First-principles data

Formula, Symmetry, System, Theory, Result
SnGe5N8, Pm, -3.6% biaxial strain in the (001) plane, GGA-PBEsol, volume 12.4 Å³/atom
Hg3ZnSe4, P3m1, -, WC, formation energy -0.31 eV/atom
TaCo2As12, C2/c, -, GGA-PBE, formation energy -0.17 eV/atom
ScAuAl, F-43m, -, MACE-MPA-0 (machine-learned potential), shear modulus (Hill average) 21.15 GPa; Young's modulus (Hill average) 57.50 GPa; elastic constant C11 96.58 GPa; elastic constant C12 54.12 GPa; elastic constant C44 21.09 GPa; Poisson's ratio (Hill average) 0.360
Ba4HfZrTi2O12, Amm2, +1% biaxial strain in the (100) plane, GGA-PBE, "energy relative to the unstrained cell 2.169 meV/atom; mean in-plane stress, positive in tension 2.396 GPa"
Ga2Al3P4As, Imm2, -, GGA-PBEsol, formation energy -0.47 eV/atom
Nb5C2N3, R-3m, -, GGA-PBEsol, volume 10.7 Å³/atom
La2CrO4, I4/mmm, -, GGA-PBEsol, magnetic moment 0.34 μB/atom